Computed values

With PET-OMAD-S (machine-learned potential), we obtain for tetragonal ordered Sn0.5Si0.5Ge2Pb (space group I-4, tetragonal) a bulk modulus of 50 GPa.

Experimentally, bulk GaAs (F-43m) has a band gap of 1.42 eV (300 K, bulk). With rev-vdW-DF2, we obtain for the (110) surface of zinc-blende GaAs (space group F-43m) (4.0 Å film) a calculated band gap of 1.43 eV.